Calculated properties

[PW6B95-D3(BJ)//ωB97X-D3(BJ)] the gas-phase protolysis TaF5 + N2H4 → Ta(NH2NH)F4 + HF (remark: the same calculation in ωB97M-V missed its lab check on transition metals' reaction enthalpies): 298 K reaction enthalpy = 22.0 kJ/mol
[r²SCAN-D4//ωB97X-D3(BJ)] gas-phase dissociative electron attachment e⁻ + ZnEt(OSiH3) → ZnEt⁻ + SiH3O (remark: not checked against measurements): thermochemical threshold Eth(0 K) = 3.75 eV
[r²SCAN+rVV10//rev-vdW-DF2] CH3C(C)CC(CH3)CO adsorbed on Ru(10-11) (remark: the same calculation in rev-vdW-DF2 missed its lab check): formation energy relative to CH4(g), H2O(g) and H2(g) = 5.58 eV
[B2GP-PLYP-D3(BJ)//ωB97X-D3(BJ)] gaseous CHF2I, name: difluoroiodomethane: IE_v = 10.12 eV, first adiabatic ionization energy = 9.84 eV
[rev-vdW-DF2] dissociation of adsorbed RuO4 into RuO3* and O* on Al-terminated RuAl(100) (remark: the barrier may be too low, as DFT didn't follow the whole path): transition-state Ru–O bond length for the bond being broken = 3.14 Å, imaginary frequency of the transition state (magnitude, rigid slab) = 57 cm-1, ΔE_ZPE‡ for the forward reaction = -0.04 eV
[DD-RSH-CAM] α-AlF3 in R-3c, Sn on Al's site (remark: a charge may not be stable; this method missed its lab check on levels): full width at half maximum of the emission band at 300 K for hole capture at charge 0 = 1.10 eV
[r2SCAN] 4H-SiC, oxygen hopping between interstitial positions, path: the lowest for long-range travel within one plane, charge -2 (remark: a rival form or path lies close; unreliable, as a carrier is only weakly bound; not checked against measurements): energy barrier to migration with the cell volume changed hydrostatically by -1.5% = 3.173 eV, energy barrier to migration with the cell volume changed hydrostatically by +1.5% = 3.093 eV, diffusion barrier at -2% equibiaxial strain in the (001) plane = 3.223 eV, diffusion barrier at +2% equibiaxial strain in the (001) plane = 2.953 eV, migration energy at -1% strain under uniaxial stress along [100], most favorable orientation = 3.073 eV, migration energy at +1% strain under uniaxial stress along [100], most favorable orientation = 3.009 eV
[PBEsol ΔSCF on r²SCAN+rVV10 geometries] Mo(110) surface with a 1/2 ML (2×1) oxygen overlayer in threefold sites, F atom (bonded to B, and to Mo of the surface) of intact adsorbed BF3, coverage 0.89 per nm² (remark: not checked against measurements): F 1s core-electron binding energy shift (ΔCEBE) relative to F bound to B in an isolated BF3 molecule once the adsorbate-free substrate's work function is added = -4.18 eV
[r²SCAN+rVV10] atomic O adsorbed on bare bixbyite In2O3(111), coverage 0.56 per nm² (remark: a bond of the surface opens): net atoms-in-molecules (Bader) charge on the adsorbate = -0.59 e, vacuum level shift upon adsorption = 0.25 eV, unsigned net spin moment of the adsorbate by Hirshfeld population analysis = 0.00 μ_B
[HSE06 on r²SCAN geometries] a-In–Ga–Zn–O with cation ratio In:Ga:Zn = 1:1:2, Ga atom (bonded to 4 O; 3.75 Å from the defect) at interstitial H (charge -1; as H on metal; nearest metals Zn at 1.7 Å, In at 1.9 Å, Zn at 3.2 Å, Ga at 3.3 Å and Ga at 3.3 Å) (remark: such values missed their lab check; a learned potential made the glass; usually not the lowest form at this charge): nuclear quadrupole coupling constant C_Q of ⁷¹Ga = 13.8 MHz
[r²SCAN ΔSCF on r²SCAN+rVV10 geometries] gaseous acetylene (C2H2), C atom (bonded to H and C; one of 2 alike), isolated molecule: C 1s photoelectron peak position on a vacuum-referenced binding-energy scale calibrated with one experimental line = 291.36 eV, XPS chemical shift of C 1s vs. C bonded to 4 H in CH4(g) = 0.52 eV, C 1s binding-energy shift excluding final-state relaxation, relative to C coordinated to 4 H in gaseous CH4 = 0.82 eV, C 1s final-state shift (screening part only) vs. C bonded to 4 H in CH4(g) = -0.30 eV
[rev-vdW-DF2 on r²SCAN+rVV10 geometries] Mn (single atom) / free-standing pristine 1L 1H-WSe2 (remark: not checked against measurements; assumes that the spin changes freely): through-sheet diffusion barrier from where the atom lands = 0.56 eV
[harmonic transition-state theory on rev-vdW-DF2] H abstraction from adsorbed SiH3OC(CH3)(CHC(CH3)(O)), giving SiH2OC(CH3)(CHC(CH3)(O))* + H*, on Ir(211) (remark: this method missed its lab check on barriers; a lower, chelated state may have been missed; it probably has a faster way to split; the saddle is mainly another motion than the bond's breaking): log10(kf/s⁻¹) at 200 °C = 10.3, log10(kf/s⁻¹) at 300 °C = 10.6, log10(kf/s⁻¹) at 400 °C = 10.8
[rev-vdW-DF2] Sn on B's site beside a vacancy of N in free-standing monolayer h-BN (remark: depends on the cell's size; not checked against measurements): association energy (positive if bound) for neutral defects = 5.23 eV
[r²SCAN with spin–orbit coupling] hexagonal close-packed Pb (remark: not checked against measurements; the lattice has imaginary phonons at 295 K in one or more functionals): total Fermi surface area, summed over both spins = 33.2 Å⁻², average carrier speed at the Fermi level = 11.3 ×10⁵ m/s, Fermi-level DOS per atom = 0.670 states/(eV atom)
[rev-vdW-DF2] Hf(NH2)I4* on Hf/N-terminated HfN(100) (remark: the program warned about an electronic state): d_N–H of the adsorbed species = 1.03 Å
[transition-state theory on rev-vdW-DF2//r²SCAN+rVV10] a-Si3N4 with 4.3 NH2/nm² and 4.3 NH/nm², MoCl5 adsorbed on a full inhibitor layer of methanesulfonic acid (bound by MeSO3H + NH2* → CH3SO3* + NH3; 3.4 per nm²), less one molecule per cell,, 1.16 nm² cell, gas at 10 Pa (remark: not checked against measurements; one patch of a glass that a learned potential made; the slab has a lower form; with estimated vibrations): base-10 logarithm of the equilibrium fractional coverage of the intact adsorbate at 400 °C, without reactions = -8.0
[transition-state theory on r²SCAN+rVV10] amorphous Al2O3 with 7.2 OH per 100 Å² of surface, reaction O-H* + WCl5 → O-WCl4* + HCl at a full inhibitor layer of acetylacetone (enol) (bound by Hacac + OH* → C5H7O2* + H2O; 3.6 per nm²), less one molecule per cell,, 1.11 nm² cell, gas at 10 Pa (remark: not checked against measurements; a product has no bond to the surface, and might desorb; a surface atom is drawn up, over an unknown barrier; from a constrained structure, not a true saddle; one patch of a glass that a learned potential made; the slab has a lower form; the top may be a constrained point on the way into the layer; with estimated vibrations): log10 of the net rate per site in s⁻¹ at 250 °C, ignoring competing reactions = 3.2, log10 of the net rate per site in s⁻¹ at 400 °C, ignoring competing reactions = 2.3, log10 of the net rate per site in s⁻¹ at 550 °C, ignoring competing reactions = 1.7
[RPBE] zirconium adatom on the silicon-terminated (021) face of C49-phase ZrSi2, ideal cut (remark: not checked against measurements; a lower form of the defect may exist; uses lower magnetic states in which it wasn't relaxed; another, rearranged cut of this plane is lower; this ideal face wouldn't be stable in equilibrium): effective formation energy at 300 °C relative to the stoichiometric bulk crystal = 1.80 eV
[RPBE-D3//r²SCAN+rVV10] C2H4 adsorbed on Si(111), with one CH3 on each top Si atom, coverage 0.87 per nm², reacted: C3H7 (with CH3 from the surface, on Si) (remark: not checked against measurements; other products may be lower): E_ads for reactive adsorption from the gas phase (negative if exothermic) = -0.75 eV
[ωB97M-V/SMD//B3LYP-D4] Si–Si backbond rupture by OH⁻ in an aqueous medium at a Si(111) site modeled as a SiH-Si corner of a Si10 cage with H termination, 3 further explicit waters, etchant at 1 mol/L, direct path with no adduct (remark: this method missed its lab check): Gibbs free energy of the reactant complex relative to the separated reactants at 25 °C = 28.7 kJ/mol, G_rel of TS1 (Si-O formation, Si-Si scission, H transfer, T = 25 °C, isolated reactants as zero) = 67.3 kJ/mol, relative Gibbs energy ΔG of the intermediate (bond cleaved, incoming group bound to the central atom, 25 °C, separated reactants as zero) = 24.5 kJ/mol, G(TS2) − G(separated reactants) for H transfer at 25 °C = 53.7 kJ/mol, Gibbs free energy of the product complex relative to the separated reactants at 25 °C = -50.0 kJ/mol
[ωB97X-D3(BJ)] gaseous GaMe(NH2)2, name: diamido(methyl)gallium: Hirshfeld atomic charge of Ga = 0.53 e, Hirshfeld partial charge on the methyl (Me) ligand = -0.15 e, Hirshfeld fragment charge of each amide (NH2) ligand = -0.19 e
[optB88-vdW//r²SCAN+rVV10] model native oxide of Mo: a-MoO3, 4.1 OH nm⁻², bis(dimethylamino)dimethylsilane adsorbed, 1.46 nm² cell (remark: not checked against measurements; an electron probably moves on adsorption; one patch of a glass that a learned potential made; the adsorbed molecule is an ion): adsorption energy of the intact molecule, negative when bound = -1.32 eV
[rev-vdW-DF2//r²SCAN+rVV10] bare platinum(111), reaction HfCl4 → HfCl3* + Cl* at a full inhibitor layer of aniline (bound by aniline → aniline*; 1.8 per nm²), 1.67 nm² cell (remark: not checked against measurements): energy of the adsorbed products relative to the separated reactants = -1.60 eV